Simulation summary

Calculations on orthorhombic BaAg₂(112) covered by hexagonal Er(0001) with r²SCAN+rVV10 yield a work of separation of 1.86 J m⁻², a shortest interatomic distance across the interface of 2.89 Å and an interfacial contact potential of 0.55 eV.
With r²SCAN+rVV10 with HSE06 band edges, we obtain for cubic ZnS(110) deposited on orthorhombic Si₂N₂O(110) a barrier height for holes going from ZnS to Si₂N₂O of 0.26 eV and a barrier height for electrons going from Si₂N₂O to ZnS of -2.98 eV.
With r²SCAN with HSE06 band edges, we obtain for HfPt₃ deposited on GaAs(100) (remark: this method failed its lab check) a ΦBn of 0.65 eV and a ΦBp of 0.57 eV.
Calculations on the Si/Ge₀.₄₃₇₅Si₀.₅₆₂₅ heterojunction, coherently strained to (110)-oriented Si with HSE06 + spin-orbit coupling yield a barrier height for electrons going from Si to Ge0.4375Si0.5625 of 0.100 eV, a barrier height for holes going from Si to Ge0.4375Si0.5625 of -0.471 eV, a calculated bandgap of Si of 1.123 eV and a calculated bandgap of Ge0.4375Si0.5625 of 0.752 eV.